First-principles data

Σ11 (332)[1-10] symmetric tilt grain boundary in bcc Mo, pulled perpendicular to the grain boundary at 0 K, cross-sectional lattice fixed, 38 sites, minimum width 4.5 Å, boundaries spaced 13 Å, plane waves to 450 eV, strain counted from the clean bicrystal
functional: r2SCAN
distance between the Mo–Mo neighbours stretched most by the load at 0% strain: 2.54 Å
largest interstitial hole radius at 0% strain, measured to the nearest atom centre: 2.0 Å